Computed values

Compound  Symmetry  Theory  Remark  Result
KHg$_{2}$MnCl$_{8}$  P$\bar{1}$  HSE06  -  magnitude of the largest Mn magnetic moment within atomic spheres 3.72 μB
InGaSiF$_{6}$  P3m1  r²SCAN shifted to the HSE06 gap  -  refractive index n (λ → ∞) 1.70; ε$_{inf}$ 2.90; index of refraction n for 589 nm light 1.74; optical anisotropy Δn in the long-wavelength limit 0.015; Δn at 589 nm 0.016; Abbe coefficient 24
Y$_{2}$Cu$_{2}$Ga$_{3}$  Cmcm  r²SCAN  -  resistivity × MFP, worst axis 21.5 ×10⁻¹⁶ Ω m²
Zr3RhPd2Zn3  P-62m  r²SCAN  metallic, and in good metals electrons carry most of the heat  bulk-to-shear modulus ratio 3.49; longitudinal elastic wave velocity (v$_{l}$) 4.78 km s⁻¹; shear sound velocity 2.18 km s⁻¹; average elastic wave velocity v$_{m}$ 2.45 km s⁻¹; Debye characteristic temperature 284 K; κ$_{min}$ 0.77 W/(m·K)
K2Bi2PaS6  C2/m  r²SCAN+rVV10  -  enthalpy of formation -1.21 eV per atom
InTi$_{2}$(PO$_{4}$)$_{3}$  R$\bar{3}$c  r²SCAN+U  -  DOS effective mass m$_{d}$* of the conduction band 16 m_e; effective conduction band density of states (300 K) 1.6e+21 cm⁻³; ΔE to next CB 0.00 eV; m$_{h}$ 5.0 m_e; m$_{dh}$* 7.8 m_e; N$_{v}$ at 300 K 5.5e+20 cm⁻³
AgSnSeF  P4/nmm  r²SCAN  -  band-gap shift per unit pressure 18.3 meV/GPa; theoretical derivative of the band gap with respect to ln V -1.17 eV; theoretical V(∂E$_{g}$^dir/∂V) 1.08 eV; bulk modulus (K) 63.7 GPa
Ba$_{6}$Ag$_{5}$Ga  Immm  r²SCAN  -  resistivity × MFP, worst axis 29.1 ×10⁻¹⁶ Ω m²